Computed values

| compound | case | method | remark | result |
|---|---|---|---|---|
| Si0.5Ge0.5(100)-(2×1), with one H on each dimer atom | etch step (*Si)2(*SiH)Ge(OH) + H2O(g) → (*Si)(*SiH)Ge(OH)2 + *SiH (H2O breaking the Ge-Si back bond), at the Ge that starts bonded to O at 1.81, Si at 2.40, Si at 2.42 and Si at 2.46 Å, whose 2.42 Å bond breaks, 1.22 nm² cell | HSE06-D3(BJ)//r2SCAN+rVV10 with a ωB97M-V cluster correction | r2SCAN+rVV10 missed its lab check on barriers; one random arrangement of the alloy | energy barrier from the adsorbed reactants to the transition state 1.93 eV; transition-state energy relative to the separated reactants 1.44 eV; backward activation energy Ea,b 1.15 eV |
| Si(001)-(2×1)-H surface | reaction H* + H* → H2(g) (recombinative desorption; both atoms leave one Si atom) with both atoms from the first of two neighbouring top atoms that aren't dimerised (SiH-H and SiH-H), periodic surface cell, 2.36 nm² | HSE06-D3(BJ)//r2SCAN+rVV10 | r2SCAN+rVV10 missed its lab check on barriers | activation energy barrier (Ea) 1.98 eV; reverse barrier height with respect to the products in their adsorbed state 0.14 eV |